First-principles data

We ran LAK on U2Zr (space group P6/mmm) and found that its formation energy is 0.14 eV per atom.

We ran PET-OMat-S (machine-learned potential) on tantalum diarsenide (space group C2/m) and found that its volume is 18.4 Å3/atom.

When LaIr2GeSi (space group I4mm) is calculated with PET-OMat-S (machine-learned potential), the formation energy is -0.92 eV per atom.

We ran WC on Lu2IrCo (space group P4/mmm) (on the lattice of Sc2IrCo) (remark: doubtful) and found that its degree of spin polarisation around EF is 23.30 % and its largest single-site spin moment (m_max) is 0.373 μ_B.